Calculated properties

compound & system & method & upward displacement of the Ni atom at 143.95 fs [Å] \\
\hline
Ni(110) without adsorbates & recoil ejection of Ni from the surface, kick along the outward normal to the Ni atom, which has 7 Ni-Ni bonds to the surface and is outermost, 0.68 nm² cell at 0 K, one trajectory after a recoil of 5.728 eV & r²SCAN molecular dynamics & 3.54 \\